Computed values

[r2SCAN] In2GaTe3 (space group P-3m1), I substituting for Te (next to 6 In), 1 in 12: substitution energy = -0.01 eV
[PET-OMAD-S (machine-learned potential)] cubic ZnS, antimony at the sulfur position (Sb_S), 1/16 substitution: substitution energy = 3.10 eV
[PBEsol] rhombohedral CsICl₂ (space group #166), sulfur at the iodine position (S_I), 1/8 substitution: substitution energy = 1.88 eV
[PET-OMat-S (machine-learned potential)] Zr3Ag (space group P4/mmm), Cd substituting for Ag, under -1% of biaxial strain in the (001) plane, 1 in 8: substitution energy = -0.31 eV
[r²SCAN+D3(BJ)-ATM] hexagonal Zn₂CdTe₃ (space group #186), aluminum at the zinc position (Al_Zn) (site 1 of 2), 1/12 substitution (remark: doubtful: it includes the strain energy of another functional's geometry): substitution energy = 1.25 eV
[PET-OMat-S+D3(BJ) (machine-learned potential)] trigonal Sn₃TiS₃Se₅ (space group #156), gallium at the tin position (Ga_Sn) (site 1 of 3), 1/9 substitution: substitution energy = 0.45 eV
[SevenNet-0 (machine-learned potential)] hexagonal WSeTe (space group #187), scandium at the tungsten position (Sc_W) (next to 6 Se), 1/8 substitution (remark: doubtful: it includes the strain energy of another functional's geometry): substitution energy = -1.79 eV
[PBE] HfTiBN (space group R3m), Bi substituting for Hf, 1 in 7: substitution energy = 6.74 eV
[r²SCAN+D3(BJ)] rhombohedral Bi₂Sb₂Se₃Te₃ (space group #160), arsenic at the tellurium position (As_Te) (site 2 of 3), 1/12 substitution: substitution energy = 0.90 eV
[RPBE] HfW2TiO8 (space group Cmmm), N substituting for O (next to 1 Hf and 2 W), 1 in 16 (remark: doubtful: it includes the strain energy of another functional's geometry): substitution energy = 2.63 eV
[r²SCAN+D3(BJ)-ATM] orthorhombic GeSnO₄ (space group #65), vanadium at the germanium position, 1/4 substitution: substitution energy = -2.52 eV
[MACE-MPA-0+D3(BJ) (machine-learned potential)] MgZn3S2Se2 (space group P3m1), In substituting for Zn (next to 4 Se), 1 in 12: substitution energy = 0.44 eV
[PBE+D3(BJ)] Zr2Pt3S2Se8 (space group P-3m1), Cl substituting for S, 1 in 6: substitution energy = -0.16 eV
[MACE-MPA-0+D3(BJ) (machine-learned potential)] hexagonal MoW₃S₈ (space group #187), chlorine at the sulfur position (Cl_S) (site 2 of 4), 1/24 substitution: substitution energy = 0.58 eV
[r2SCAN] HfZr7N8 (space group C2/m), Bi substituting for Zr (site 2 of 4), 1 in 14: substitution energy = 7.65 eV
[PET-OMat-S (machine-learned potential)] orthorhombic NbScO₄ (space group #26), zirconium at the niobium position (Zr_Nb), 1/4 substitution: substitution energy = -0.73 eV
[PBE+D3] orthorhombic Zn₂Mg₂S₃Te (space group #38), aluminum at the zinc position (Al_Zn), 1/8 substitution (remark: doubtful: it includes the strain energy of another functional's geometry): substitution energy = 0.66 eV
[LDA] hexagonal AlTi₄GeC₂ (space group #187), indium at the germanium position (In_Ge), 1/4 substitution: substitution energy = 0.84 eV
[r2SCAN] GeSi3 (space group P3m1), Mg substituting for Si (site 5 of 9), 1 in 27: substitution energy = 2.16 eV
[LDA] InVP2I2 (space group P-6m2), Cl substituting for I, 1 in 8: substitution energy = -0.62 eV
[PBE] GeBi₂Te₄, cadmium at the bismuth position (Cd_Bi) (site 2 of 2) in a sheet, 1/8 substitution (remark: doubtful: it includes the strain energy of another functional's geometry): substitution energy = 0.14 eV
[PET-OMat-S (machine-learned potential)] Sc₂Ge₂S₅, arsenic at the sulfur position (As_S) (next to 3 Sc) in a sheet, 1/20 substitution: substitution energy = 2.84 eV
[optB88-vdW] TaWS2Se2 (space group P-6m2), Nb substituting for Ta, 1 in 4: substitution energy = -0.12 eV
[PBEsol] alpha-LiSiNO, manganese at the lithium position (Mn_Li), 1/8 substitution: substitution energy = 4.31 eV
[LDA] rhombohedral HgCdSTe (space group #160), copper at the cadmium position (Cu_Cd), 1/7 substitution: substitution energy = 0.93 eV
[PBE] trigonal BiSnCuAu (space group #156), gallium at the tin position (Ga_Sn), 1/9 substitution: substitution energy = 0.18 eV
[PBE] trigonal GeSi₁₁ (space group #156), aluminum at the germanium position (Al_Ge), 1/4 substitution (remark: doubtful: it includes the strain energy of another functional's geometry): substitution energy = 0.58 eV
[r²SCAN+D3(BJ)] triclinic WNbS₃Se (space group #1), tellurium at the selenium position (Te_Se) (next to 2 Nb and 1 W), 1/4 substitution: substitution energy = 0.92 eV
[PBE+D3(BJ)] trigonal Sn₃TiS₄Se₄ (space group #156), antimony at the tin position (Sb_Sn) (next to 6 Se), 1/9 substitution: substitution energy = 0.73 eV
[BLYP] tetragonal InBN₂ (space group #115), lead at the indium position (Pb_In), 1/8 substitution (remark: doubtful: it includes the strain energy of another functional's geometry): substitution energy = 2.82 eV
[PBEsol] TaWMoN3 (space group R3), Pb substituting for W, under +0.75% of biaxial strain in the (0001) plane, 1 in 4 (remark: doubtful: it includes the strain energy of another functional's geometry): substitution energy = 4.00 eV
[PBE] rhombohedral AlInO₃ (space group #155), cadmium at the indium position (Cd_In), 1/8 substitution: substitution energy = 2.70 eV